Computed values

r2SCAN meta-GGA predicts that the P-4m2 phase of Si3Ge with carbon substituted for 2.08% of its silicon atoms (7.5×10²⁰ dopants per cm³) (ordered alloy, periodic array of neutral dopants, site beside 4 Si, at the undoped r2SCAN lattice, site symmetry -42m, no spin-orbit coupling) (remark: not checked against measurements; another form is close in energy, and other methods may prefer it) has an energy of the conduction valley at 0.33 of the way from Γ to Z relative to the band edge (undoped host) of 0.189 eV and a change on doping in the energy of the conduction valley at 0.33 of the way from Γ to Z relative to the band edge of 0.030 eV.

LAK on r²SCAN geometries predicts that the P-4m2 phase of Si3Ge with tin substituted for 3.12% of its germanium atoms (3.8×10²⁰ dopants per cm³) (ordered alloy supercell, periodic charge-neutral doping, pristine r2SCAN lattice constants, SOC not included) (remark: not checked against measurements) has an energy of the conduction valley at 0.33 of the way from Γ to Z relative to the band edge (undoped host) of 0.156 eV and a change on doping in the energy of the conduction valley at 0.33 of the way from Γ to Z relative to the band edge of 0.004 eV.

TASK on r²SCAN geometries predicts that the P-4m2 phase of Si3Ge with carbon substituted for 2.08% of its germanium atoms (2.5×10²⁰ dopants per cm³) (ordered alloy supercell, periodic charge-neutral doping, pristine r2SCAN lattice constants, SOC not included) (remark: not checked against measurements) has an energy of the conduction valley at 0.33 of the way from Γ to Z relative to the band edge (undoped host) of 0.254 eV and a change on doping in the energy of the conduction valley at 0.33 of the way from Γ to Z relative to the band edge of -0.022 eV.

r2SCAN meta-GGA predicts that the P-4m2 phase of Si3Ge with aluminum substituted for 0.694% of its silicon atoms (2.5×10²⁰ dopants per cm³) (ordered alloy, periodic array of neutral dopants, site beside 2 Si and 2 Ge, at the undoped r2SCAN lattice, site symmetry mm2, no spin-orbit coupling) (remark: not checked against measurements; another form is close in energy, and other methods may prefer it) has an energy of the conduction valley at 0.33 of the way from Γ to Z relative to the band edge (undoped host) of 0.189 eV and a change on doping in the energy of the conduction valley at 0.33 of the way from Γ to Z relative to the band edge of -0.002 eV.